Compound  Space group  Method  Bulk elastic modulus [GPa]
Al$_3$Cu  C2/m  PET-OMAD-S (machine-learned potential)  91